Ca3Ga4O9 [Cmm2, orthorhombic] | r2SCAN | high-frequency dielectric constant 3.29
ScNi2Ge [Fm-3m] | phonons alone in PBEsol, at 300 K | 300 K mean free path of conduction electrons 1.8 nm
CaCe2ThN4(100) [I4/mmm, tetragonal] | r2SCAN | vacuum work function 1.57 eV
In3Te2 [R-3m, rhombohedral] | r2SCAN | RMS Fermi velocity v_F,rms 6.91 10⁵ m/s | plasma frequency ω_p along a 3.65 eV | plasma frequency along the b axis 3.65 eV | ω_p (E ∥ c) 3.38 eV
ZnGeF6 (zinc hexafluorogermanate) [R-3, rhombohedral] | HSE06 | calculated direct gap E_g^dir 7.31 eV | calculated band-gap energy (incl. SOC) 7.27 eV
La3Au3Sb4 [I-43d, cubic] | r2SCAN | largest principal value of the r2SCAN BTE lattice thermal conductivity tensor at room temperature 1.51 W m⁻¹ K⁻¹
NaZn2GaTe4 [I-42m] | r2SCAN | largest principal value of the r2SCAN BTE lattice thermal conductivity tensor at room temperature 2.19 W m⁻¹ K⁻¹ | r2SCAN isotope effect P = (κ_pure − κ_nat)/κ_nat on the lattice thermal conductivity at room temperature 1.28 %
AlB2-type scandium diboride | r2SCAN, with independent particles | k (film, λ = 365 nm) 1.90 | refractive index n of the film at 365 nm 2.61
Ho(SH)S [P2_1/m, monoclinic] | HSE06 (remark: 4f levels left out) | calculated VBM–CBM gap 2.97 eV
Li4Ag4Cd3 [Immm] | r2SCAN | volume 17.3 A^3/atom
calcium-ferrite-type CaGa2O4 [Pnma], gap: HSE06, wavelength: 589, thickness: 500 | an independent-particle absorption spectrum (r2SCAN, shifted to HSE06's gap) | calculated optical absorption edge minus bandgap 0.17 eV | n at 589 nm 1.93 | Δn(589 nm) 0.026; vs expt.: CaGa2O4 (phase not stated): refractive index = 1.751 (at 589 nm, least principal value)
Nb2NiAl3 [R-3m] | r2SCAN+rVV10 | modulus of rigidity 122 GPa | modulus of elasticity 296 GPa